Relaxed structures from a DFT study of HI adsorbed on Ir(111) precovered with 1.9 (MeCp) per nm²

They can include metastable forms and reference structures, such as a clean host or a free molecule. Learned potentials proposed many of the starting structures, and made any amorphous part.

A slab (C18H22IIr150), relaxed in rev-vdW-DF2 with the first 100 atoms held:
191
Lattice="13.643 0 0 -6.8215 11.8152 0 0 0 30" pbc="T T F"
Ir 1.364 0.788 6
Ir 4.093 0.788 6
Ir 6.821 0.788 6
Ir 9.55 0.788 6
Ir 12.279 0.788 6
Ir 0 3.151 6
Ir 2.729 3.151 6
Ir 5.457 3.151 6
Ir 8.186 3.151 6
Ir 10.914 3.151 6
Ir -1.364 5.514 6
Ir 1.364 5.514 6
Ir 4.093 5.514 6
Ir 6.822 5.514 6
Ir 9.55 5.514 6
Ir -2.729 7.877 6
Ir 0 7.877 6
Ir 2.729 7.877 6
Ir 5.457 7.877 6
Ir 8.186 7.877 6
Ir -4.093 10.24 6
Ir -1.364 10.24 6
Ir 1.364 10.24 6
Ir 4.093 10.24 6
Ir 6.822 10.24 6
Ir 0 0 8.228
Ir 2.729 0 8.228
Ir 5.457 0 8.228
Ir 8.186 0 8.228
Ir 10.914 0 8.228
Ir -1.364 2.363 8.228
Ir 1.364 2.363 8.228
Ir 4.093 2.363 8.228
Ir 6.822 2.363 8.228
Ir 9.55 2.363 8.228
Ir -2.729 4.726 8.228
Ir 0 4.726 8.228
Ir 2.729 4.726 8.228
Ir 5.457 4.726 8.228
Ir 8.186 4.726 8.228
Ir -4.093 7.089 8.228
Ir -1.364 7.089 8.228
Ir 1.364 7.089 8.228
Ir 4.093 7.089 8.228
Ir 6.821 7.089 8.228
Ir -5.457 9.452 8.228
Ir -2.729 9.452 8.228
Ir 0 9.452 8.228
Ir 2.729 9.452 8.228
Ir 5.457 9.452 8.228
Ir 0 1.575 10.456
Ir 2.729 1.575 10.456
Ir 5.457 1.575 10.456
Ir 8.186 1.575 10.456
Ir 10.914 1.575 10.456
Ir -1.364 3.938 10.456
Ir 1.364 3.938 10.456
Ir 4.093 3.938 10.456
Ir 6.822 3.938 10.456
Ir 9.55 3.938 10.456
Ir -2.729 6.301 10.456
Ir 0 6.301 10.456
Ir 2.729 6.301 10.456
Ir 5.457 6.301 10.456
Ir 8.186 6.301 10.456
Ir -4.093 8.665 10.456
Ir -1.364 8.665 10.456
Ir 1.364 8.665 10.456
Ir 4.093 8.665 10.456
Ir 6.821 8.665 10.456
Ir -5.457 11.027 10.456
Ir -2.729 11.027 10.456
Ir 0 11.027 10.456
Ir 2.729 11.027 10.456
Ir 5.457 11.027 10.456
Ir 1.364 0.788 12.684
Ir 4.093 0.788 12.684
Ir 6.821 0.788 12.684
Ir 9.55 0.788 12.684
Ir 12.279 0.788 12.684
Ir 0 3.151 12.684
Ir 2.729 3.151 12.684
Ir 5.457 3.151 12.684
Ir 8.186 3.151 12.684
Ir 10.914 3.151 12.684
Ir -1.364 5.514 12.684
Ir 1.364 5.514 12.684
Ir 4.093 5.514 12.684
Ir 6.822 5.514 12.684
Ir 9.55 5.514 12.684
Ir -2.729 7.877 12.684
Ir 0 7.877 12.684
Ir 2.729 7.877 12.684
Ir 5.457 7.877 12.684
Ir 8.186 7.877 12.684
Ir -4.093 10.24 12.684
Ir -1.364 10.24 12.684
Ir 1.364 10.24 12.684
Ir 4.093 10.24 12.684
Ir 6.822 10.24 12.684
Ir 10.919 0.001 14.907
Ir 12.269 2.349 14.903
Ir 1.366 2.365 14.902
Ir 4.096 2.377 14.904
Ir 6.823 2.362 14.889
Ir 9.571 2.373 14.934
Ir -2.727 4.723 14.9
Ir 0.009 4.722 14.898
Ir 2.732 4.729 14.908
Ir 5.437 4.72 14.906
Ir 8.19 4.731 14.907
Ir -4.086 7.096 14.895
Ir -1.357 7.105 14.91
Ir 1.38 7.088 14.91
Ir 4.077 7.082 14.912
Ir 6.816 7.093 14.884
Ir -0.014 9.446 14.907
Ir -5.449 9.456 14.894
Ir -2.723 9.455 14.915
Ir 2.735 9.453 14.898
Ir 5.462 9.47 14.917
Ir -4.076 11.813 14.918
Ir -1.381 11.804 14.908
Ir 1.37 11.813 14.898
Ir 6.807 11.805 14.912
Ir 0.019 1.586 17.047
Ir -2.711 6.289 17.043
Ir -0.014 6.304 17.05
Ir 5.494 6.317 17.044
Ir -5.46 11.032 17.049
Ir 0.024 11.046 17.044
Ir 2.729 1.56 17.054
Ir 5.474 1.595 17.066
Ir 8.147 1.587 17.052
Ir -1.354 3.946 17.061
Ir 1.339 3.925 17.139
Ir 6.817 3.927 17.06
Ir 9.545 3.948 17.138
Ir 8.165 6.32 17.084
Ir 4.097 8.649 17.058
Ir 6.836 8.649 17.069
Ir -4.115 8.652 17.143
Ir 1.377 8.668 17.063
Ir 2.705 11.008 17.127
Ir 10.919 1.583 17.272
Ir 4.114 3.924 17.31
Ir 2.728 6.323 17.279
Ir -1.341 8.651 17.276
Ir 5.484 11.005 17.308
Ir -2.726 11.059 17.309
C 1.799 4.224 19.186
C -3.609 8.92 19.192
C 3.171 11.272 19.176
C 10.183 0.937 19.253
C 11.587 1.241 19.324
C 3.171 3.642 19.284
C 2.009 5.705 19.267
C 3.417 5.987 19.327
C -2.23 8.343 19.268
C -1.264 9.407 19.317
C -3.404 10.398 19.29
C 4.549 10.707 19.279
C 4.161 4.686 19.376
C -1.999 10.711 19.368
C 5.523 11.765 19.376
H 9.392 1.585 19.635
H 3.329 2.643 19.695
H 1.238 6.37 19.66
H -2.05 7.34 19.659
H 4.726 9.708 19.686
H -4.169 11.051 19.713
H 12.001 2.144 19.779
H 1.016 3.789 19.82
I 9.418 4.725 19.784
H 3.844 6.885 19.776
H -4.383 8.471 19.828
H -0.272 9.312 19.763
H 2.391 10.827 19.807
H 6.401 0.301 19.857
H 0.708 0.586 19.879
H 6.153 5.346 19.897
H 4.757 0.936 20.082
H 5.896 3.593 20.062
H 7.218 10.657 20.112
C 5.381 0.036 20.176
C 5.422 4.577 20.188
C 6.778 11.661 20.197
H 10.082 3.566 20.831
H -1.407 11.56 21.243
H 13.358 0.033 21.26
H 5.18 4.718 21.258

A slab (C18H22IIr150), relaxed in rev-vdW-DF2 with the first 100 atoms held:
191
Lattice="13.643 0 0 -6.8215 11.8152 0 0 0 30" pbc="T T F"
Ir 1.364 0.788 6
Ir 4.093 0.788 6
Ir 6.821 0.788 6
Ir 9.55 0.788 6
Ir 12.279 0.788 6
Ir 0 3.151 6
Ir 2.729 3.151 6
Ir 5.457 3.151 6
Ir 8.186 3.151 6
Ir 10.914 3.151 6
Ir -1.364 5.514 6
Ir 1.364 5.514 6
Ir 4.093 5.514 6
Ir 6.822 5.514 6
Ir 9.55 5.514 6
Ir -2.729 7.877 6
Ir 0 7.877 6
Ir 2.729 7.877 6
Ir 5.457 7.877 6
Ir 8.186 7.877 6
Ir -4.093 10.24 6
Ir -1.364 10.24 6
Ir 1.364 10.24 6
Ir 4.093 10.24 6
Ir 6.822 10.24 6
Ir 0 0 8.228
Ir 2.729 0 8.228
Ir 5.457 0 8.228
Ir 8.186 0 8.228
Ir 10.914 0 8.228
Ir -1.364 2.363 8.228
Ir 1.364 2.363 8.228
Ir 4.093 2.363 8.228
Ir 6.822 2.363 8.228
Ir 9.55 2.363 8.228
Ir -2.729 4.726 8.228
Ir 0 4.726 8.228
Ir 2.729 4.726 8.228
Ir 5.457 4.726 8.228
Ir 8.186 4.726 8.228
Ir -4.093 7.089 8.228
Ir -1.364 7.089 8.228
Ir 1.364 7.089 8.228
Ir 4.093 7.089 8.228
Ir 6.821 7.089 8.228
Ir -5.457 9.452 8.228
Ir -2.729 9.452 8.228
Ir 0 9.452 8.228
Ir 2.729 9.452 8.228
Ir 5.457 9.452 8.228
Ir 0 1.575 10.456
Ir 2.729 1.575 10.456
Ir 5.457 1.575 10.456
Ir 8.186 1.575 10.456
Ir 10.914 1.575 10.456
Ir -1.364 3.938 10.456
Ir 1.364 3.938 10.456
Ir 4.093 3.938 10.456
Ir 6.822 3.938 10.456
Ir 9.55 3.938 10.456
Ir -2.729 6.301 10.456
Ir 0 6.301 10.456
Ir 2.729 6.301 10.456
Ir 5.457 6.301 10.456
Ir 8.186 6.301 10.456
Ir -4.093 8.665 10.456
Ir -1.364 8.665 10.456
Ir 1.364 8.665 10.456
Ir 4.093 8.665 10.456
Ir 6.821 8.665 10.456
Ir -5.457 11.027 10.456
Ir -2.729 11.027 10.456
Ir 0 11.027 10.456
Ir 2.729 11.027 10.456
Ir 5.457 11.027 10.456
Ir 1.364 0.788 12.684
Ir 4.093 0.788 12.684
Ir 6.821 0.788 12.684
Ir 9.55 0.788 12.684
Ir 12.279 0.788 12.684
Ir 0 3.151 12.684
Ir 2.729 3.151 12.684
Ir 5.457 3.151 12.684
Ir 8.186 3.151 12.684
Ir 10.914 3.151 12.684
Ir -1.364 5.514 12.684
Ir 1.364 5.514 12.684
Ir 4.093 5.514 12.684
Ir 6.822 5.514 12.684
Ir 9.55 5.514 12.684
Ir -2.729 7.877 12.684
Ir 0 7.877 12.684
Ir 2.729 7.877 12.684
Ir 5.457 7.877 12.684
Ir 8.186 7.877 12.684
Ir -4.093 10.24 12.684
Ir -1.364 10.24 12.684
Ir 1.364 10.24 12.684
Ir 4.093 10.24 12.684
Ir 6.822 10.24 12.684
Ir -0.002 0.003 14.928
Ir 2.734 0.003 14.93
Ir -1.341 2.347 14.908
Ir 1.36 2.361 14.911
Ir 4.081 2.351 14.898
Ir 6.821 2.358 14.886
Ir 9.556 2.367 14.902
Ir 0.015 4.713 14.905
Ir 2.714 4.718 14.91
Ir 5.452 4.731 14.894
Ir 8.193 4.727 14.905
Ir 10.911 4.723 14.91
Ir -4.094 7.102 14.896
Ir -1.364 7.106 14.909
Ir 1.367 7.089 14.877
Ir 4.098 7.109 14.905
Ir 6.822 7.117 14.905
Ir -0.021 9.445 14.91
Ir 2.743 9.442 14.914
Ir 5.46 9.45 14.912
Ir 8.183 9.446 14.928
Ir -2.73 9.455 14.913
Ir -1.389 11.801 14.907
Ir 1.364 11.809 14.894
Ir 4.108 11.807 14.893
Ir -1.382 3.949 17.038
Ir 5.464 6.265 17.045
Ir -5.456 11.028 17.031
Ir 0.029 11.054 17.044
Ir 2.751 1.595 17.133
Ir 5.474 1.599 17.069
Ir 8.175 1.564 17.085
Ir 10.901 1.561 17.059
Ir 6.799 3.932 17.067
Ir 4.126 3.955 17.052
Ir -2.721 6.276 17.051
Ir 0.015 6.316 17.059
Ir 2.71 6.311 17.065
Ir 8.186 6.295 17.063
Ir -4.092 8.638 17.133
Ir 1.365 8.644 17.06
Ir 2.698 11.049 17.05
Ir 5.431 11.038 17.137
Ir 9.547 3.95 17.151
Ir -0.021 1.587 17.285
Ir 1.368 3.99 17.306
Ir -1.323 8.64 17.31
Ir 4.045 8.647 17.305
Ir 6.821 8.644 17.282
Ir -2.713 11.042 17.276
C 2.262 1.874 19.184
C -3.603 8.921 19.184
C 5.431 10.475 19.186
C 0.877 1.311 19.266
C -0.079 2.385 19.321
C 2.074 3.352 19.282
C 6.162 8.193 19.32
C -2.226 8.351 19.285
C 4.246 9.569 19.285
C 6.613 9.558 19.265
C -3.403 10.404 19.26
C -1.996 10.699 19.317
C 0.672 3.681 19.368
C 4.665 8.193 19.37
C -1.245 9.404 19.369
H 0.684 0.326 19.69
H 2.858 3.995 19.687
H -2.055 7.353 19.695
H 3.297 9.925 19.692
H 7.563 9.885 19.686
H -4.163 11.062 19.681
H 3.036 1.434 19.827
H -1.068 2.3 19.777
I 9.346 3.547 19.817
H -0.88 5.112 19.846
H 6.731 7.375 19.768
H -4.37 8.472 19.831
H 5.425 11.363 19.831
H -1.576 11.602 19.765
H 4.237 6.13 19.864
H 0.755 10.07 19.863
H 2.851 7.236 20.044
H 0.493 8.316 20.047
H 0.778 5.721 20.068
C 0.135 4.835 20.171
C 3.939 7.144 20.169
C 0.026 9.303 20.169
H 10.059 4.858 20.58
H 0.094 4.552 21.239
H 4.182 7.269 21.241
H -0.205 9.454 21.241

A slab (C18H22IIr150), relaxed in rev-vdW-DF2 with the first 100 atoms held:
191
Lattice="13.643 0 0 -6.8215 11.8152 0 0 0 30" pbc="T T F"
Ir 1.364 0.788 6
Ir 4.093 0.788 6
Ir 6.821 0.788 6
Ir 9.55 0.788 6
Ir 12.279 0.788 6
Ir 0 3.151 6
Ir 2.729 3.151 6
Ir 5.457 3.151 6
Ir 8.186 3.151 6
Ir 10.914 3.151 6
Ir -1.364 5.514 6
Ir 1.364 5.514 6
Ir 4.093 5.514 6
Ir 6.822 5.514 6
Ir 9.55 5.514 6
Ir -2.729 7.877 6
Ir 0 7.877 6
Ir 2.729 7.877 6
Ir 5.457 7.877 6
Ir 8.186 7.877 6
Ir -4.093 10.24 6
Ir -1.364 10.24 6
Ir 1.364 10.24 6
Ir 4.093 10.24 6
Ir 6.822 10.24 6
Ir 0 0 8.228
Ir 2.729 0 8.228
Ir 5.457 0 8.228
Ir 8.186 0 8.228
Ir 10.914 0 8.228
Ir -1.364 2.363 8.228
Ir 1.364 2.363 8.228
Ir 4.093 2.363 8.228
Ir 6.822 2.363 8.228
Ir 9.55 2.363 8.228
Ir -2.729 4.726 8.228
Ir 0 4.726 8.228
Ir 2.729 4.726 8.228
Ir 5.457 4.726 8.228
Ir 8.186 4.726 8.228
Ir -4.093 7.089 8.228
Ir -1.364 7.089 8.228
Ir 1.364 7.089 8.228
Ir 4.093 7.089 8.228
Ir 6.821 7.089 8.228
Ir -5.457 9.452 8.228
Ir -2.729 9.452 8.228
Ir 0 9.452 8.228
Ir 2.729 9.452 8.228
Ir 5.457 9.452 8.228
Ir 0 1.575 10.456
Ir 2.729 1.575 10.456
Ir 5.457 1.575 10.456
Ir 8.186 1.575 10.456
Ir 10.914 1.575 10.456
Ir -1.364 3.938 10.456
Ir 1.364 3.938 10.456
Ir 4.093 3.938 10.456
Ir 6.822 3.938 10.456
Ir 9.55 3.938 10.456
Ir -2.729 6.301 10.456
Ir 0 6.301 10.456
Ir 2.729 6.301 10.456
Ir 5.457 6.301 10.456
Ir 8.186 6.301 10.456
Ir -4.093 8.665 10.456
Ir -1.364 8.665 10.456
Ir 1.364 8.665 10.456
Ir 4.093 8.665 10.456
Ir 6.821 8.665 10.456
Ir -5.457 11.027 10.456
Ir -2.729 11.027 10.456
Ir 0 11.027 10.456
Ir 2.729 11.027 10.456
Ir 5.457 11.027 10.456
Ir 1.364 0.788 12.684
Ir 4.093 0.788 12.684
Ir 6.821 0.788 12.684
Ir 9.55 0.788 12.684
Ir 12.279 0.788 12.684
Ir 0 3.151 12.684
Ir 2.729 3.151 12.684
Ir 5.457 3.151 12.684
Ir 8.186 3.151 12.684
Ir 10.914 3.151 12.684
Ir -1.364 5.514 12.684
Ir 1.364 5.514 12.684
Ir 4.093 5.514 12.684
Ir 6.822 5.514 12.684
Ir 9.55 5.514 12.684
Ir -2.729 7.877 12.684
Ir 0 7.877 12.684
Ir 2.729 7.877 12.684
Ir 5.457 7.877 12.684
Ir 8.186 7.877 12.684
Ir -4.093 10.24 12.684
Ir -1.364 10.24 12.684
Ir 1.364 10.24 12.684
Ir 4.093 10.24 12.684
Ir 6.822 10.24 12.684
Ir 2.724 0.019 14.915
Ir 5.457 0.006 14.903
Ir 10.909 0.003 14.913
Ir 13.637 0.005 14.895
Ir 1.372 2.356 14.909
Ir 4.088 2.364 14.912
Ir 6.812 2.358 14.903
Ir 9.57 2.35 14.914
Ir 12.265 2.363 14.914
Ir -2.729 4.738 14.907
Ir -0.001 4.734 14.906
Ir 2.739 4.716 14.903
Ir 5.441 4.72 14.907
Ir 8.188 4.722 14.892
Ir -4.076 7.082 14.904
Ir -1.368 7.093 14.912
Ir 1.353 7.085 14.905
Ir 4.088 7.089 14.889
Ir 6.82 7.089 14.895
Ir -2.715 9.447 14.91
Ir -0.013 9.449 14.913
Ir -5.455 9.455 14.892
Ir 2.72 9.467 14.915
Ir 5.451 9.462 14.896
Ir 1.381 11.808 14.91
Ir 8.161 1.591 17.049
Ir 1.341 3.954 17.044
Ir -4.133 8.679 17.043
Ir 0.005 1.584 17.051
Ir -1.363 3.927 17.059
Ir 9.526 3.949 17.068
Ir 6.85 3.956 17.052
Ir 2.734 6.315 17.064
Ir 5.455 6.322 17.084
Ir 8.168 6.293 17.072
Ir 4.088 8.629 17.052
Ir 1.379 8.666 17.061
Ir 6.827 8.661 17.078
Ir -5.47 11.009 17.071
Ir -2.732 11.016 17.053
Ir -0.009 11.037 17.068
Ir 5.48 11.006 17.128
Ir 5.478 1.559 17.158
Ir 0.024 6.29 17.165
Ir 2.701 1.56 17.271
Ir 10.917 1.602 17.307
Ir 4.106 3.967 17.263
Ir -2.755 6.286 17.269
Ir -1.363 8.695 17.27
Ir 2.711 11.018 17.282
C 4.963 1.828 19.213
C -0.485 6.595 19.217
C 5.012 11.246 19.181
C 11.665 0.909 19.279
C 3.555 1.297 19.257
C 2.616 2.386 19.304
C 4.788 3.321 19.256
C 3.392 3.659 19.305
C -1.877 6.029 19.261
C -2.85 7.087 19.307
C -0.702 8.083 19.261
C -2.109 8.38 19.306
C 3.624 10.699 19.267
C 2.682 11.785 19.33
C 10.27 1.26 19.375
H 3.35 0.31 19.679
H 12.458 1.546 19.678
H 1.621 2.32 19.746
H 5.574 3.964 19.658
H -2.049 5.034 19.677
H -3.844 6.995 19.747
H 0.066 8.739 19.678
H -2.538 9.281 19.746
H 3.431 9.699 19.66
H 8.823 2.824 19.824
H 3.001 4.573 19.752
H 5.787 10.772 19.796
H 1.695 11.707 19.788
H 6.021 0.144 20.069
H 6.924 1.679 20.116
H 0.596 4.939 20.096
H 1.498 6.477 20.083
C 5.926 1.231 20.219
C 9.775 2.419 20.199
H 10.508 3.237 20.196
C 0.501 6.029 20.22
I 6.485 7.184 20.285
H 9.627 2.092 21.245
H 5.569 1.413 21.251
H 0.163 6.235 21.253
H 6.431 7.142 21.954

A slab (C18H22IIr150), relaxed in rev-vdW-DF2 with the first 100 atoms held:
191
Lattice="13.643 0 0 -6.8215 11.8152 0 0 0 30" pbc="T T F"
Ir 1.364 0.788 6
Ir 4.093 0.788 6
Ir 6.821 0.788 6
Ir 9.55 0.788 6
Ir 12.279 0.788 6
Ir 0 3.151 6
Ir 2.729 3.151 6
Ir 5.457 3.151 6
Ir 8.186 3.151 6
Ir 10.914 3.151 6
Ir -1.364 5.514 6
Ir 1.364 5.514 6
Ir 4.093 5.514 6
Ir 6.822 5.514 6
Ir 9.55 5.514 6
Ir -2.729 7.877 6
Ir 0 7.877 6
Ir 2.729 7.877 6
Ir 5.457 7.877 6
Ir 8.186 7.877 6
Ir -4.093 10.24 6
Ir -1.364 10.24 6
Ir 1.364 10.24 6
Ir 4.093 10.24 6
Ir 6.822 10.24 6
Ir 0 0 8.228
Ir 2.729 0 8.228
Ir 5.457 0 8.228
Ir 8.186 0 8.228
Ir 10.914 0 8.228
Ir -1.364 2.363 8.228
Ir 1.364 2.363 8.228
Ir 4.093 2.363 8.228
Ir 6.822 2.363 8.228
Ir 9.55 2.363 8.228
Ir -2.729 4.726 8.228
Ir 0 4.726 8.228
Ir 2.729 4.726 8.228
Ir 5.457 4.726 8.228
Ir 8.186 4.726 8.228
Ir -4.093 7.089 8.228
Ir -1.364 7.089 8.228
Ir 1.364 7.089 8.228
Ir 4.093 7.089 8.228
Ir 6.821 7.089 8.228
Ir -5.457 9.452 8.228
Ir -2.729 9.452 8.228
Ir 0 9.452 8.228
Ir 2.729 9.452 8.228
Ir 5.457 9.452 8.228
Ir 0 1.575 10.456
Ir 2.729 1.575 10.456
Ir 5.457 1.575 10.456
Ir 8.186 1.575 10.456
Ir 10.914 1.575 10.456
Ir -1.364 3.938 10.456
Ir 1.364 3.938 10.456
Ir 4.093 3.938 10.456
Ir 6.822 3.938 10.456
Ir 9.55 3.938 10.456
Ir -2.729 6.301 10.456
Ir 0 6.301 10.456
Ir 2.729 6.301 10.456
Ir 5.457 6.301 10.456
Ir 8.186 6.301 10.456
Ir -4.093 8.665 10.456
Ir -1.364 8.665 10.456
Ir 1.364 8.665 10.456
Ir 4.093 8.665 10.456
Ir 6.821 8.665 10.456
Ir -5.457 11.027 10.456
Ir -2.729 11.027 10.456
Ir 0 11.027 10.456
Ir 2.729 11.027 10.456
Ir 5.457 11.027 10.456
Ir 1.364 0.788 12.684
Ir 4.093 0.788 12.684
Ir 6.821 0.788 12.684
Ir 9.55 0.788 12.684
Ir 12.279 0.788 12.684
Ir 0 3.151 12.684
Ir 2.729 3.151 12.684
Ir 5.457 3.151 12.684
Ir 8.186 3.151 12.684
Ir 10.914 3.151 12.684
Ir -1.364 5.514 12.684
Ir 1.364 5.514 12.684
Ir 4.093 5.514 12.684
Ir 6.822 5.514 12.684
Ir 9.55 5.514 12.684
Ir -2.729 7.877 12.684
Ir 0 7.877 12.684
Ir 2.729 7.877 12.684
Ir 5.457 7.877 12.684
Ir 8.186 7.877 12.684
Ir -4.093 10.24 12.684
Ir -1.364 10.24 12.684
Ir 1.364 10.24 12.684
Ir 4.093 10.24 12.684
Ir 6.822 10.24 12.684
Ir 1.359 2.376 14.915
Ir 4.09 2.366 14.895
Ir 6.822 2.361 14.891
Ir 9.556 2.364 14.922
Ir 12.279 2.356 14.891
Ir 0.017 4.715 14.906
Ir 2.723 4.728 14.909
Ir 5.444 4.725 14.892
Ir 8.186 4.724 14.902
Ir 10.909 4.721 14.902
Ir -4.098 7.103 14.908
Ir -1.364 7.096 14.896
Ir 1.379 7.082 14.903
Ir 4.073 7.088 14.92
Ir 6.817 7.093 14.886
Ir -5.442 9.448 14.902
Ir -2.732 9.455 14.909
Ir -0.003 9.453 14.898
Ir 2.732 9.47 14.91
Ir 5.456 9.472 14.908
Ir -4.075 11.807 14.914
Ir -1.382 11.811 14.917
Ir 1.375 11.801 14.917
Ir 4.094 11.812 14.908
Ir 6.814 11.803 14.915
Ir 2.732 1.564 17.048
Ir -2.718 6.277 17.04
Ir -0.023 6.312 17.041
Ir -5.467 11.03 17.045
Ir 0.016 1.579 17.056
Ir 5.459 1.595 17.076
Ir 8.141 1.582 17.051
Ir 10.931 1.594 17.126
Ir -1.373 3.94 17.058
Ir 4.116 3.93 17.138
Ir 6.806 3.932 17.08
Ir 9.551 3.947 17.144
Ir 5.484 6.319 17.052
Ir 8.152 6.314 17.075
Ir -1.339 8.646 17.133
Ir 6.824 8.645 17.06
Ir 1.352 8.671 17.058
Ir 4.099 8.65 17.053
Ir 0.013 11.035 17.059
Ir 1.338 3.919 17.295
Ir 2.726 6.325 17.28
Ir -4.11 8.646 17.28
Ir 2.699 11.024 17.303
Ir 5.478 11.016 17.282
Ir -2.725 11.056 17.311
C 10.968 1.059 19.178
C 3.629 4.223 19.186
C -1.825 8.893 19.18
C 12.129 0.119 19.267
C 9.76 0.185 19.276
C 2.259 3.635 19.276
C 3.411 5.702 19.27
C 1.999 5.976 19.317
C -3.211 8.335 19.264
C -4.16 9.413 19.327
C -2.005 10.373 19.279
C 4.824 10.582 19.323
C 1.263 4.673 19.358
C 3.326 10.615 19.368
C -3.404 10.707 19.376
H 13.09 0.44 19.672
H 8.818 0.564 19.68
H 2.094 2.638 19.684
H 4.179 6.365 19.675
H -3.404 7.336 19.66
H -1.22 11.016 19.686
H 11.001 1.951 19.815
H 4.415 3.788 19.816
I 8.928 4.28 19.786
H -0.761 5.279 19.847
H 1.558 6.867 19.768
H -1.056 8.433 19.815
H -5.15 9.328 19.78
H 5.375 9.751 19.771
H 1.892 0.337 19.892
H 2.901 8.578 19.933
H 1.499 9.674 20.041
H 3.568 0.904 20.131
H -0.439 3.54 20.053
C 2.902 0.033 20.207
C -0.004 4.545 20.163
C 2.586 9.598 20.193
H 10.263 3.935 20.768
H 0.223 4.715 21.233
H 2.804 9.764 21.265
H -3.968 11.536 21.268
